DFT results

Formula & Symmetry & Theory & Result & experiment \\
\hline
BaTi2O5 & C2 & r²SCAN+rVV10 & density 5.15 g cm⁻³; energy relative to competing phases 6 meV per atom; cohesion energy 6.74 eV atom⁻¹ & density 5.2 g/cm³ (monoclinic, single crystal) \\
ordered GaTe₀.₂₅Se₀.₇₅ & P6₃mc & r²SCAN+D4 & density 5.12 g cm⁻³; energy relative to competing phases 25 meV per atom & - \\
Na4Cu3FeO8 & P2/m & r²SCANh & density 4.48 g cm⁻³; energy relative to competing phases 25 meV per atom & - \\
YPtGe & Pnma & r²SCAN & density 10.19 g cm⁻³; energy relative to competing phases -82 meV per atom; cohesion energy 5.79 eV atom⁻¹; electronic density of states at the Fermi level N(EF) 0.39 per eV per atom & - \\
Cr₃MnAl₂ & P4mm & r²SCAN & density 5.37 g cm⁻³; energy relative to competing phases 49 meV per atom; cohesion energy 3.63 eV atom⁻¹; electronic density of states at the Fermi level N(EF) 0.44 per eV per atom & - \\
KAlTe₂ & I4/mcm & r²SCAN+rVV10 & density 4.21 g cm⁻³; energy relative to competing phases -84 meV per atom; cohesion energy 3.37 eV atom⁻¹ & - \\
HgCd₂S₃ & Cmc2₁ & r²SCAN & density 5.64 g cm⁻³; energy relative to competing phases 13 meV per atom; cohesion energy 2.52 eV atom⁻¹ & - \\
rock-salt GeTe & - & rev-vdW-DF2 & density 6.16 g cm⁻³; energy relative to competing phases 15 meV per atom & density 6.14 g/cm³ (halite) \\
Mg₂AsN₃ & Cmc2₁ & r²SCAN & density 3.83 g cm⁻³; energy relative to competing phases -139 meV per atom; cohesion energy 4.10 eV atom⁻¹ & - \\
Hg₂ZnTe₃ & Cc & r²SCAN & density 7.14 g cm⁻³; energy relative to competing phases 6 meV per atom; cohesion energy 1.85 eV atom⁻¹ & - \\
B₈O & Cm & r²SCAN & density 2.57 g cm⁻³; energy relative to competing phases 20 meV per atom; cohesion energy 6.38 eV atom⁻¹ & - \\
BaMgPb & P4/nmm & r²SCAN & density 5.99 g cm⁻³; energy relative to competing phases -88 meV per atom; cohesion energy 2.83 eV atom⁻¹; electronic density of states at the Fermi level N(EF) 0.08 per eV per atom & - \\